Calculations on MeOH adsorbed on fluorinated wurtzite ZnO(10-10), with 11.9 F per nm² (coverage 0.75 per nm², intact) with r2SCAN+rVV10 (remark: the surface is metastable, as it has a lower form) yield a shortest bond from adsorbate O to surface Zn of 2.02 Å, a shortest hydrogen bond (O-H···O, from the adsorbate's H to the acceptor) of 1.61 Å, a largest change in O-H bond length on adsorption of 0.039 Å, a largest change in C-O bond length on adsorption of 0.020 Å and a largest change in C-H bond length on adsorption of -0.008 Å.